Simulation summary

* monoclinic ZrSn₃Te₈ (P2/m): DFT (LDA) density of states within about 0.4 eV of the Fermi level 0.681 states/eV per atom